Computed values

formula; symmetry; system; method; result
In16Sn16O55Se; Cmm2, no. 35; -; r²SCAN; net magnetic moment μ 0.00 Bohr magnetons per atom
Ag5Ga6O12; P-3m1, no. 164; -; r²SCAN; ΔHf -1.41 eV/atom
ZrTi2C3; P-3m1, no. 164; -; r2SCAN+rVV10; incompressibility 251 GPa
K2BaGeTe4; P-421c, no. 114; -; HSE; calculated energy gap 1.40 eV
LiBaAgGeS4; P-421m, no. 113; -; r2SCAN+rVV10; mean atomic volume 22.7 Å³ per atom
FeAlVO4; Imma, no. 74; -; HSE; calculated energy gap 1.14 eV
In3Se; R-3m, no. 166; -; r2SCAN+rVV10; "particle elongation (Gibbs–Wulff construction) 1; equilibrium crystal shape (ECS) flatness 1.06; Wulff-averaged surface energy 0.45 J/m^2; ΔEf (5 nm particle) -0.183 eV/atom; sphericity of the equilibrium crystal shape 0.94"
(100) NaSiSe2 surface; P-1, no. 2; -; r2SCAN+rVV10; surface formation energy 0.31 J/m^2
Sc3Ti3N5; C2/m, no. 12; -; r²SCAN; mean atomic volume 11.3 Å³ per atom
(0001) Zr16Al4C13S7 surface; P3m1, no. 156; -; r²SCAN; surface formation energy 0.14 J/m^2
K2PbSnBr2Cl4; P21/c; -; r2SCAN+rVV10; "shear modulus 8 GPa; Young modulus 22 GPa"
(010) TaNi5TeSe surface; Cmmm, no. 65; no spin; r2SCAN+rVV10; surface formation energy 0.27 J/m^2